AM05 predicts that ScPt2In [I-4m2] has a density of states within about 0.2 eV of the Fermi energy of 0.345 states/eV per atom and a Fermi velocity averaged over the Fermi surface of 6.228 10⁵ m/s.

HISS gives CaNi2Si [P6_3/mmc, hexagonal] a density of states within about 0.2 eV of the Fermi energy of 0.367 states/eV per atom.

vdW-DF predicts that ZrAg2In [P2/m, monoclinic] has a density of states within about 0.2 eV of the Fermi energy of 0.502 states/eV per atom and a Fermi velocity averaged over the Fermi surface of 5.072 10⁵ m/s.

BLYP gives B2 YCd [Pm-3m] a density of states within about 0.2 eV of the Fermi energy of 1.200 states/eV per atom, a Fermi velocity averaged over the Fermi surface of 2.975 10⁵ m/s, a Drude ħω_p (rms average over x, y and z) of 3.856 eV and an orientationally averaged ρλ figure of merit of 12.37 10⁻¹⁶ Ω m².

vdW-DF-cx gives L10 NbIr (+1.6% biaxial (110) strain at constant perpendicular cell length) a density of states within about 0.2 eV of the Fermi energy of 0.863 states/eV per atom, a Fermi velocity averaged over the Fermi surface of 5.948 10⁵ m/s, a strain energy Es of 14.70 meV/atom and an average in-plane stress (tensile positive) of 9.131 GPa.

BEEF-vdW gives LuHCl [R-3m, rhombohedral] a density of states within about 0.2 eV of the Fermi energy of 0.140 states/eV per atom.

LDA (VWN) gives η-AuSn4 [Ccce, orthorhombic] (+0.8% [001] uniaxial strain) a density of states within about 0.2 eV of the Fermi energy of 0.453 states/eV per atom.

DFT (PBEsol) gives LaRh2PtB [P4/mmm, tetragonal] (keeping the YRh2PtB lattice) a density of states within about 0.2 eV of the Fermi energy of 0.163 states/eV per atom.

DFT-LDA predicts that Cu2Sn2As3Sb [C2] has a density of states within about 0.2 eV of the Fermi energy of 0.450 states/eV per atom.

r2SCAN+D3(BJ)-ATM predicts that Mo6CuAg [Pm-3, cubic] has a density of states within about 0.2 eV of the Fermi energy of 0.781 states/eV per atom.

r2SCAN+SOC predicts that CaScSeS [R3m, rhombohedral] has a density of states within about 0.2 eV of the Fermi energy of 0.452 states/eV per atom and a Fermi velocity averaged over the Fermi surface of 4.732 10⁵ m/s.

HSE06 hybrid DFT predicts that scandium monotelluride (ScTe) [P6_3/mmc, hexagonal] (under an applied pressure of 3 GPa) has a density of states within about 0.2 eV of the Fermi energy of 0.405 states/eV per atom.